Crystal, System, Theory, Remark, Harmonic wavenumber [1/cm]
(101)-oriented alpha-cristobalite SiO2 with 4.9 Q3 Si-OH surface sites per nm², "band of the rock of CH2 bonded to two C (mixed with the bend of CH bonded to two C and Ir; the higher in wavenumber of 2 such; one mode per cell) at the reacting site after the step O-H* + Ir(MeCp)(chd) → O-Ir(chd)* + MeCpH (chd = 1,3-cyclohexadiene), 1.6 nm² per periodic cell", r2SCAN+rVV10, such values missed their lab check in r2SCAN+rVV10; the product may have lower forms, 1031